CsPbPSe4 (Pnma): calculated and measured properties

### Band gap
| source | value | notes |
|---|---|---|
| r²SCAN+rVV10 | 1.91 eV | calculated |
| HSE06 | 2.35 eV | calculated |
| experiment | 2.08 eV | orthorhombic |

### Density
| source | value | notes |
|---|---|---|
| r²SCAN+rVV10 | 5.24 g/cm³ | calculated |
| experiment | 5.226 g/cm³ | orthorhombic, calculated from X-ray cell |